First-principles data

compound, space group, case, functional, remark, result
low quartz (SiO2), -, "S-F pair (S(O)–F(O)), charge 0, spin 1/2, about C1 symmetry, nucleus: S with 2 Si at 2.07 to 2.11 Å, part of the defect, 2.11 Å from the atom with the most spin", PBEsol on HSE06 geometries, this charge is never the stable one, ³³S quadrupolar coupling constant CQ 20.5 MHz; local spin population from Voronoi analysis 0.134 electrons
sapphire (Al2O3), -, interstitial Ti atom, DD-RSH-CAM, a lower state may be missing; this method missed its lab check, lowest stable net charge -4 e
amorphous In-Ga oxide (In:Ga = 1:5), -, "Ga atom (neighbours O at 1.82, 1.87 and 1.87 Å; H at 1.53 Å; nearest metal Ga at 3.13 Å; 1.53 Å from the defect) at interstitial H (charge -1; as H on metal; nearest metals Ga at 1.5 Å, In at 2.2 Å, Ga at 2.7 Å, Ga at 3.1 Å and Ga at 3.2 Å)", r2SCAN ΔSCF, "not checked against measurements; a learned potential made the glass; usually not the lowest form at this charge; without the cell's charged background, about 0.2 eV higher per unit of positive charge", Ga 2p core-level binding energy shift relative to the Ga average in the defect-free film -0.05 eV
gas-phase oxygen transfer NbCp(CO)3 + N2O → NbOCp(CO)3 + N2, -, -, PBE0-D3(BJ)//ωB97X-D3(BJ), the same calculation in ωB97M-V missed its lab check on activation energies; a far lower saddle may exist, "ΔH‡ (298 K, singlet path, vs. separated reactants) 0.5 kJ mol⁻¹"
Si(110) with adsorbed H covering the rest of the surface, -, "band of the umbrella of CH3 bonded to Si (one mode per cell) at the reacting site after the step SiH3CH3(g) → SiH3* + CH3* (at two bonded surface atoms (bare Si and bare Si)), 1.3 nm² cell", GGA-PBEsol, "not checked against measurements; the product may have lower forms; rough, from few k-points", in-plane IR intensity per cell (x + y) 4.3 km/mol
A-La2O3, -, "vacancy-Si pair (Vac(O)–Si(La)), charge +3, at a 4-fold site of O, 6-fold site of O and a 4-fold site of O, C1 symmetry, local vibrational mode: the 3rd highest of 4, mainly a stretch of O-Si", r²SCAN, "its lab check passed, but had no case like this", harmonic vibrational wavenumber 783 cm⁻¹; wavenumber ν̃ in the harmonic approximation (Si-30 replacing Si-28 on the defect's Si site) 780 cm⁻¹; harmonic vibrational frequency with ¹⁸O substituted for ¹⁶O at an O site 1.68 Å from the defect Si atom 752 cm⁻¹
Cl interstitial in amorphous Ga-Zn-O (Ga:Zn = 1:2), -, "mean over sites, Fermi level at the conduction band minimum, against ½Cl2", HSE, a learned potential made the glass; not checked against measurements, energy required to form the defect in charge state -1 -1.60 eV
monoclinic HfO2, -, "S-Mg pair (S(O)–Mg(Hf)), charge 0, on the O site with 3 Hf at 2.04 to 2.14 Å, atom: S with 1 O at 1.70 Å, 3 Hf at 2.50 to 2.65 Å and 1 Mg at 2.66 Å, part of the defect", r²SCAN, -, net Bader charge on S in the ground state -0.13 e
product complex of the gas-phase ligand exchange Ir(acac)3 + AlH3 → IrH(acac)2 + AlH2(acac), -, singlet; acac: acetylacetonate, ωB97X-D3(BJ), -, d(Ir–O) for the bond broken by the reaction 3.72 Å; Mayer bond order of the Ir–O bond broken in the reaction 0.00; d(Al–H) for the bond broken by the reaction 4.01 Å; Mayer bond order of the Al–H bond broken in the reaction 0.00; Ir–H distance (bond formed in the reaction) 1.61 Å; Ir-H Mayer bond order (bond formed by the reaction) 0.90
a parallel bilayer of CdI2-type ZnCl2 on PtS2 in AbC BcA stacking, -, "sites lettered from the bottom, anions in capitals, strained to a common lattice", DFT-LDA, not checked against measurements, ΔE_stack vs. AbC AbC -0.96 meV per unit cell; vertical distance between the nearest atomic planes of adjacent layers 2.955 Å; ΔV (top vacuum − bottom vacuum) 165.3 mV; rigid-layer shear (C) mode frequency 17.5 cm⁻¹; interlayer breathing mode frequency in the rigid-layer approximation 33.4 cm⁻¹
beta-Ga2O3 (010) (clean surface), -, "surface Ga atom (bonded to 3 O, and to O of the adsorbate; 0.1 Å below the adsorbate-free surface's top heavy atom; Ga-O 1.76 to 1.87 Å, Ga-adsorbate O 1.94 Å) beside reacted HCOOH (split into CHO2 (on Ga) and H (on O)), coverage 0.73 per nm²", r2SCAN ΔSCF on r2SCAN+rVV10 geometries, "its lab check passed, but had no case like this; the surface is metastable, as it has a lower form; its calibration, in a metal, may not carry over; other products may be lower", "Ga 2p3/2 BE (vs. E_vac of the adsorbate-free surface, one-point calibration to experiment) 1123.04 eV"
holmium-doped tetragonal Hf0.5Zr0.5O2 (space group P42/nmc) with Ho on 18.8% of its cation sites and compensating vacancies on 4.69% of its O sites, -, "stress-free, one quasi-random Hf13Zr13Ho6O61 cell", GGA-PBEsol, "not checked against measurements; the tetragonal cell is distorted, and is tetragonal only on average; nearer to cubic than to tetragonal; 4f levels left out", calculated E_gap (counting any defect levels) 3.89 eV
amorphous indium gallium zinc oxide with an atomic ratio of In:Ga:Zn = 3:1:1, -, "O atom (bonded to 4 In; 3.91 Å from the defect) at interstitial H (charge -1; as H on metal; nearest metals In at 1.8 Å, In at 2.2 Å, In at 2.8 Å, Ga at 3.6 Å and In at 3.6 Å)", r²SCAN, "not checked against measurements; a learned potential made the glass; the structure isn't a minimum in HSE06; usually not the lowest form at this charge; includes a lasting rearrangement of the glass; without the cell's charged background, about 0.2 eV higher per unit of positive charge; with the core hole its sign may differ", "initial-state oxygen 1s core-electron binding energy minus its mean value in the film without defects -0.07 eV; ΔEB(O 1s, initial state) with respect to the same site in the defect-free cell -0.04 eV"
wurtzite GaN, P63mc, "Pb on Ga's site, charge 0, spin 1/2, about C3v symmetry, nucleus: Ga with 4 N at 1.92 to 1.96 Å, 3.96 Å from the atom with the most spin, mean of 6 alike", r2SCAN on HSE06 geometries, the isotropic part lacks core polarization; in a test radical the isotropic part was over 25% off the all-electron value, Fermi contact term for ⁶⁹Ga -16.2 MHz; Ga-69 dipolar hyperfine constant A_dip (A∥ = A_iso + 2A_dip) 0.45 MHz
wurtzite AlN, P6_3mc, "Be substitutional on Al, charge 0, spin 1/2, about C3v symmetry, nucleus: N with 3 Al at 1.88 to 1.89 Å, with the most spin", PBEsol on HSE06 geometries, -, isotropic ¹⁴N hfcc 15.6 MHz; ¹⁴N anisotropic hyperfine constant b (A∥ = a + 2b) 27.8 MHz; e²Qq/h (¹⁴N) 4.48 MHz; local spin population from Voronoi analysis 0.604 electrons
a free-standing (101) film of 6 cation layers cut from tetragonal (P42/nmc) Hf0.5Zr0.5O2, -, "indexed on a 3.6 × 3.6 × 5.2 Å cell, Hf and Zr in alternate planes, bare, doped with 1 Y for Hf and 1 interstitial H per 45 Å² cell, dopants in the second cation layer", one-shot HSE06 on r2SCAN+rVV10 orbitals and geometries, the same calculation in r2SCAN+rVV10 missed its lab check; the doped film is only metastable; the doped film is only metastable with the dopants in the middle, "E_seg (vs. film center, negative = favorable) -0.635 eV per Y"
CoI2* → CoI* + I* on Co/Si-terminated CoSi2(110), -, -, rev-vdW-DF2, this method puts whole depositions too far uphill, "reaction energy E_rxn, non-interacting separate adsorbates -1.03 eV"
amorphous Ga-Zn oxide (Ga:Zn = 1:1), -, "Zn atom (bonded to 4 O; 3.15 Å from the defect) at interstitial H (charge -1; as H on metal; nearest metals Zn at 1.7 Å, Ga at 1.8 Å, Zn at 3.1 Å, Zn at 3.2 Å and Ga at 3.2 Å)", HSE06 on r2SCAN geometries, "such values missed their lab check; a learned potential made the glass; usually not the lowest form at this charge; the sign means little, as η is near 1", C_Q(⁶⁷Zn) 25.4 MHz
an O vacancy with 2 N in place of 2 O beside it near the interface of amorphous SiO2 on amorphous InGaZnO4, -, 6.4 Å into the amorphous InGaZnO4 from interface 1, HSE, one site in one model, net magnetic moment (spin only) in charge state +2 0.00 μ_B
interstitial S beneath the Si-terminated (10-11) surface of hexagonal MoSi2, -, "1.4 S atoms/nm², most stable site 2.15 to 4.3 Å deep", BEEF-vdW on rescaled rev-vdW-DF2 geometries, "the same calculation in rev-vdW-DF2 missed its lab check on pure metals; metastable, as a structure with a displaced host atom lies over 1 eV lower", sulfur absorption energy from H2S gas with release of H2 gas (positive = endothermic) 5.95 eV; ΔE vs. S(ads) 7.41 eV
V_O–2H complex near the a-HfO2/a-SiO2 interface in model 2, -, 1.0 Å into the amorphous HfO2 from interface 1, TASK, one site in one model; the same calculation in HSE06 missed its lab check, "ε(+2/0) − E_VBM, a-HfO2 2.59 eV"
β-Si3N4(0001) with 6.0 NH2 and 6.0 NH per nm² after 4.0 NH2 per nm² were exchanged for F, -, "one impact of a neutral 50 eV Ar atom, incident along the normal, aimed at a point 0.1 Å from the highest Si atom, on a line that passes 0.54 Å from H 0.8 Å above the top and 0.95 Å from N at the top, slab at 0 K, depths below the host's highest atom, negative above it", r2SCAN molecular dynamics, "one trajectory, not a mean", substrate kinetic energy Ek at 29.5 fs 16.43 eV; substrate kinetic energy Ek at 31.7 fs 16.42 eV; substrate kinetic energy Ek at 57.2 fs 15.02 eV; substrate kinetic energy Ek at 74.9 fs 15.46 eV; substrate kinetic energy Ek at 92.5 fs 14.74 eV; substrate kinetic energy Ek at 126 fs 12.76 eV
zinc-blende GaAs, F-43m, "S interstitial migration, path: the lowest for long-range travel, charge 0", r²SCAN, this method missed its lab check, "activation volume for migration (positive when the barrier increases with pressure) 3.2 Å^3; rate of change of the diffusion barrier with equibiaxial tensile strain in the (001) plane, lowest value over orientations -40 meV/%; dE_m/dε for in-plane biaxial strain, (001) plane (ε > 0 in tension, max. over orientations) 30 meV/%; lower limit over orientations of the slope of hopping barrier versus tensile strain, uniaxial loading along [110] -44 meV/%; highest change in migration barrier per unit tensile strain over all orientations, uniaxial stress along [110] 74 meV/%"
amorphous In-Ga-Zn oxide (In:Ga:Zn = 1:3:6), -, "Ga atom (bonded to 5 O; 3.44 Å from the defect) at an O vacancy holding one H (charge -1; as H on metal; the missing O was bonded to 1 In, 1 Ga and 2 Zn; nearest metals Zn at 1.9 Å, Zn at 2.0 Å, Ga at 2.0 Å, In at 2.2 Å and Zn at 2.8 Å)", LAK on r2SCAN geometries, "such values missed their lab check; a learned potential made the glass; it may ionize in a larger cell; metals trap two of the electrons, and in HSE06 such forms are almost never as stable as charge +1", ⁷¹Ga NMR quadrupolar coupling parameter C_Q -14.6 MHz
H interstitial in amorphous In-Sn-Zn-O (In:Sn:Zn = 1:1:1), -, "150-atom sample no. 1, Fermi level at the conduction band minimum, against ½H2", HSE06 (relaxed in HSE06), a learned potential made the glass; not checked against measurements; includes a lasting rearrangement of the glass, "E_form at the most stable site (OH beside 2 trapped e⁻, q = -1) 0.36 eV"
elementary step Si3H8* → SiH3SiHSiH3* + H* on the Si termination of NbSi2(10-12) at 5.2 nm⁻² I precoverage, -, 1.53 nm² cell, r2SCAN+rVV10//rev-vdW-DF2, "the same calculation in rev-vdW-DF2 missed its lab check on clean surfaces' barriers; an adsorbed state may be short-lived; the layer rearranges into a higher form than its reference, and a lower one may exist", energy barrier for the surface reaction from the adsorbed initial state 0.39 eV
amorphous In-Ga-Zn oxide (In:Ga:Zn = 1:2:1), -, "O atom (bonded to 2 Ga and 1 Zn; 3.25 Å from the defect) at an O vacancy holding one H (charge +1; as H on metal; the missing O was bonded to 2 Ga and 1 Zn; nearest metals Ga at 1.6 Å, Zn at 2.6 Å, Ga at 2.7 Å, Ga at 2.9 Å and Ga at 3.1 Å)", LAK on r2SCAN geometries, such values missed their lab check; a learned potential made the glass, electric quadrupole coupling constant C_Q of the O-17 nucleus 5.17 MHz
amorphous InGaZnO4 with an amorphous Al2O3 overlayer, -, "O atom (bonded to 1 Ga at 1.89 Å, 2 Zn at 2.05 to 2.06 Å and 1 In at 2.29 Å; 2.5 Å from the defect's centre; 5.7 Å into the amorphous InGaZnO4 from the other interface) at an O vacancy (charge 0; 6.4 Å into the amorphous InGaZnO4 from the interface) in a stack", HSE, one small model of the interface, ground-state intrinsic atomic orbital charge q_IAO of O -1.03 e
dissociation of Al(Me-amd)(CH3)2* into Al(CH3)2* and Me-amd* on NiAl(100) with Al termination, -, "Me-amd: N,N'-dimethylacetamidinate", optB88-vdW//rev-vdW-DF2, "the same calculation in rev-vdW-DF2 missed its lab check; the barrier may be far too high, as the path may not begin at the reactant's lowest pose", energy barrier for the surface reaction from the adsorbed initial state 0.70 eV; apparent activation energy relative to the gas-phase reactant -2.47 eV
protonolysis reaction SiH3N(CH3)2(g) + HBr(g) → SiH3Br(g) + HN(CH3)2(g), -, -, PBE0-D3(BJ)//ωB97X-D3(BJ), -, enthalpy change of the reaction at 298 K -40.8 kJ mol⁻¹
Si dangling bond (backed by three C) with N in place of the Si near the interface of SiO2 on the polar faces of 4H-SiC (model 3), -, "0.7 Å into the 4H-SiC from interface 1, the Si face, (0001), of 4H-SiC against SiO2", HSE, one site in one model; the defect moves or rebonds away from this site, "net magnetic moment (spin only) in charge state +2 0.00 μ_B; N–C bond length, the shortest bond of the N atom, in charge state +2 1.340 Å; IAO charge on the nitrogen atom (q = +2) 0.04 e"
rutile SnO2, -, "Fe substitutional on Sn, in its lowest form at each charge", r²SCAN, the supercell may bias an open shell's anisotropy; not checked against measurements, "dE_f/dε_∥ ((001) biaxial strain, tension positive, charge state +1, EF = E_VBM) 128 meV/%; formation energy change per unit tensile strain under [100] uniaxial stress, q = +1, EF at the valence band maximum 26 meV/%"